First-principles data

Q: What does DFT-HSE06 give for C replacing O near the amorphous SiO2/amorphous InGaZnO4 interface (structural model 2) (a-InGaZnO4 side of interface 1, d = 2.0 Å) (remark: one site in one model; shallow levels aren't counted; includes a wider rearrangement of the stack)?
A: The stable charge state across the a-InGaZnO4 band gap is 4 e.